Computed values

| formula | symmetry | system | functional | remark | hole capture cross section by direct multiphonon emission at 300 K for the defect in charge state -1 [cm²] |
|---|---|---|---|---|---|
| HfO2 | Pca21 | La on Hf's site, net spin 1 μB at charge 0 and 0 μB at charge -1 | DD-r²SCAN + one-dimensional multiphonon theory with HSE06 coupling | the same atoms are lower as another defect; from an extrapolated curve; near or past the s-wave limit, so it only shows fast capture; such values missed their lab check badly, and real capture can be far faster | 3.1e-13 |